Computed values

At the HISS level, the C<sub>O</sub>-V<sub>O</sub> complex in m-HfO<sub>2</sub> (first O site 4-coordinate by Hf, mean 2.20 Å, second O site 3-coordinate by Hf, mean 2.08 Å, spin-only moments 0 μB (charge 0) and 1 μB (charge -1)) (remark: such values missed their lab check) shows a Franck–Condon energy E<sub>FC</sub> in final charge state 0, from the ground-state geometry of initial charge state -1 of 1.16 eV, a mean number of phonons emitted (Huang–Rhys factor) on relaxing in charge state 0 from the charge -1 geometry of 38, an effective vibrational quantum ħΩ at charge 0 along the generalized coordinate Q between charge states 0 and -1 of 26 meV, a Franck–Condon energy E<sub>FC</sub> in final charge state -1, from the ground-state geometry of initial charge state 0 of 1.10 eV, a mean number of phonons emitted (Huang–Rhys factor) on relaxing in charge state -1 from the charge 0 geometry of 36 and an effective vibrational quantum ħΩ at charge -1 along the generalized coordinate Q between charge states 0 and -1 of 25 meV.

At the rev-vdW-DF2 level, CH<sub>3</sub>CH<sub>2</sub>CH<sub>2</sub>CH* → CH<sub>3</sub>CH<sub>2</sub>CH<sub>2</sub>C* + H* on the Al-terminated Ni<sub>2</sub>Al<sub>3</sub>(10-11) surface (remark: not checked against measurements) shows a ΔE of reaction with adsorbates at infinite separation of -0.40 eV.

At the r²SCAN ΔSCF on r²SCAN+rVV10 geometries level, a C atom (in C2H4; bonded to 2 H and C, and to Pt of the surface; one of 2 alike) of the adsorbed product of the step Et* → CH2=CH2* + H* (earlier: Et is adsorbed alone) on adsorbate-free Pt(111) (0.94 nm⁻² coverage) (remark: not checked against measurements; the program warned about the relaxation's electronic state; the product may have lower forms) shows a C 1s binding energy shift with respect to C bound to 3 H and another C in gaseous C<sub>2</sub>H<sub>6</sub> (adsorbate-free surface's work function added) of -1.64 eV, a C 1s BE shift due to initial-state effects (reference: C attached to 3 H and one other C in an isolated C<sub>2</sub>H<sub>6</sub> molecule, after addition of the work function of the surface without adsorbate) of 2.11 eV and a final-state term of the C 1s CLS (ref. C bound to 3 H and C in C<sub>2</sub>H<sub>6</sub> gas, adsorbate-free surface WF added) of -3.75 eV.

According to r²SCAN on r²SCAN+rVV10 geometries, a C atom (in a molecule with no bond to the surface; bonded to 3 H and Si; one of 6 alike) of intact adsorbed SiMe3(NHSiMe3) on amorphous Si3N4 with 4.3 NH2 and 4.3 NH per nm² (coverage 0.86 per nm²) (remark: one small patch, and a learned potential made the glass; the surface is metastable, as it has a lower form) has a ground-state partial charge on C from Bader analysis of -0.67 e, a C Bader charge (core-hole state, incl. hole charge) of -1.39 e, an adsorbate's uptake of Bader electrons in response to core ionisation (overstates the charge transfer) of 0.06 and an initial-state C 1s CLS range over like atoms (max − min) of 0.36 eV.

At the r2SCAN meta-GGA level, O interstitial near the amorphous ZrO<sub>2</sub>/amorphous Al<sub>2</sub>O<sub>3</sub> interface (distance to interface 2 = 2.6 Å, in a-Al<sub>2</sub>O<sub>3</sub>, local coordination 2 Al + 1 O at q = +2, 3 Al at q = -2) (remark: one site in one model; a metastable level in HSE06; the defect moves or rebonds away from this site; not converged with the cell's size; its depth differs with its charge; the same calculation in HSE06 missed its lab check) shows a (-1/-2) charge transition level above the a-ZrO<sub>2</sub> VBM of 1.10 eV.

According to PBEsol on HSE06 geometries, the Ti<sub>Zr</sub>-Y<sub>Zr</sub> complex in monoclinic ZrO<sub>2</sub> (space group P2<sub>1</sub>/c) (charge 0, spin 1/2, about C1 symmetry, nucleus: O with 3 Zr at 2.06 to 2.15 Å, 2.7 Å from the atom with the most spin) (remark: a lower, rearranged state exists) has an isotropic hyperfine interaction with the oxygen-17 nucleus of -3.00 MHz, an A<sub>dip</sub>(¹⁷O) (A∥ = A<sub>iso</sub> + 2A_dip) of -7.08 MHz, an electric quadrupole interaction constant eQV_zz/h of O-17 of 0.57 MHz and a net spin within the atom's Voronoi cell of 0.043 electrons.

According to HSE06 on r²SCAN geometries, a Ga atom (bonded to 5 O; 3.24 Å from the defect) at an O vacancy with one H 3.9 Å away (charge +1; as H on metal; the missing O was bonded to 3 Ga; the metals nearest to the vacant site are Ga at 1.8 Å, Ga at 2.1 Å, Ga at 2.4 Å, Ga at 2.9 Å and Ga at 3.2 Å) in amorphous Ga-Zn-O with Ga:Zn = 5:1 (remark: such values missed their lab check; a learned potential made the glass) has a ⁷¹Ga QCC (C_Q) of -14.9 MHz.

According to r2SCAN meta-GGA, Co substituting for Al at the coincidence interface of Al-terminated θ-CuAl2(001) with Ti(0001) (replacing the most compressed Al, coverage one solute atom per 1.08 nm², 3:15 matching of surface cells, rotation 15°, Ti strain 0.1% and -3.6%) (remark: not checked against measurements; an idealized interface, with no sites tried inside the Ti; the partner has distorted; may depend strongly on the coverage; the host has moments that may be an artifact; the interface was relaxed in a higher electronic state) has a ΔE<sub>seg</sub> from a substitutional site in bulk CuAl<sub>2</sub> (negative = attractive) of -0.90 eV.

At the r2SCAN meta-GGA level, the Ge<sub>Y</sub>-Si<sub>Y</sub> complex in C-type Y<sub>2</sub>O<sub>3</sub> (charge state +2, at the Y site coordinated by 6 O at 2.25–2.33 Å) shows a QTAIM charge of a single O atom 1.4 Å away from the defect centre of -1.57 e, a QTAIM charge of a single O atom 1.5 Å away from the defect centre of -1.36 e, a QTAIM charge of a single O atom 2.4 Å away from the defect centre of -1.60 e, a QTAIM charge of a single O atom 2.5 Å away from the defect centre of -1.60 e, a mean Bader charge per atom for 2 O atoms lying 2.7 Å from the defect center of -1.40 e and a mean Bader charge per atom for 2 Y atoms lying 3.1 Å from the defect center of 2.23 e.

According to CCSD(T) with a fixed core hole on r²SCAN+rVV10 geometries, an N atom (bonded to N and 2 C) of gaseous 1,1-dimethylhydrazine (Me2NNH2) (isolated molecule) has a XPS chemical shift of N 1s vs. N bonded to 3 H in NH<sub>3</sub>(g) of 0.02 eV.

According to HISS, the Re<sub>Al</sub> defect in sapphire (Al<sub>2</sub>O<sub>3</sub>) (μ<sub>tot</sub>(q = +3) = 1 μB, μ<sub>tot</sub>(q = +2) = 2 μB) has a ΔQ (+3/+2) of 1.17 amu^½ Å and a maximum atomic displacement between charge states +3 and +2 of 0.12 Å.

According to rev-vdW-DF2//r²SCAN+rVV10, the etch step CH2F2(g) → CH2F (on 1 Cu) + F (on 1 Cu), with the surface's Cu-Cu and Cu-Cu formed (CH2F2 breaking its C-F bond) on bare (111) surface of Cu<sub>2</sub>O (lateral cell size: 1.24 nm²) (remark: not checked against measurements; a higher saddle may lie on the way; the saddle covers only a later part of the step; the surface is metastable, as it has a lower form) has an intrinsic activation barrier (referenced to the adsorbed reactants) of 1.20 eV, a relative TS energy (separated reactants = 0) of 0.90 eV and an overall energy barrier (largest rise from any state to a later one) of 1.20 eV.

At the PBEsol on HSE06 geometries level, the F<sub>O</sub>-W<sub>Hf</sub> complex in ZrHfO<sub>4</sub> (space group Pc) (polar orthorhombic phase, Hf and Zr in alternate (001) planes, charge -1, spin 1, on the O site with 2 Hf and 1 Zr at a mean 2.11 Å, about C1 symmetry, nucleus: F with 1 Zr at 2.29 Å, 1 Hf at 2.30 Å, 1 W at 2.32 Å and 2 O at 2.52 to 2.58 Å, part of the defect, 2.32 Å from the atom with the most spin) shows a net spin within the atom's Voronoi cell of 0.044 electrons.

According to LAK ΔSCF on r²SCAN geometries, an O atom (neighbours In at 2.17 Å (which has 6 O), In at 2.17 Å (6 O), In at 2.24 Å (6 O), In at 2.30 Å (5 O); 2.86 Å from the defect) at an O vacancy with one H 2.1 Å away (charge -1; as H on metal; the missing O was bonded to 3 In; the metals nearest to the vacant site are In at 1.7 Å, In at 1.8 Å, In at 2.2 Å, In at 3.6 Å and In at 3.9 Å) in amorphous In-Zn-O with In:Zn = 5:1 (remark: not checked against measurements; a learned potential made the glass; the structure isn't a minimum in HSE06; metals trap two of the electrons, and in HSE06 such forms are almost never as stable as charge +1; without the cell's charged background, about 0.2 eV higher per unit of positive charge) has an oxygen 1s core-level binding energy minus its mean value in the film without defects of -0.17 eV.

According to RPBE//r²SCAN+rVV10, the reaction Zr(CF3COO)* + F* + CF3COOH(g) → Zr(CF3COO)2* + HF(g) at a top Zr atom (originally bonded to 6 F) on (100) surface of β-ZrF<sub>4</sub> (in-plane supercell area: 1.54 nm2) (remark: not checked against measurements) has a reaction energy for uptake of the ligand of 0.69 eV.

At the HSE06+D3(BJ) level, interstitial H near the interface of amorphous Al2O3 on monolayer MoS2 (0.1 Å into the monolayer MoS2 from interface 2, bonded to 1 O at charge +1, bonded to 1 Al at charge -1) (remark: one site in one model; includes a wider rearrangement of the stack; not converged with the cell's size; its depth differs with its charge; this method missed its lab check) shows an effective correlation energy U_eff at charge state 0 of -1.30 eV.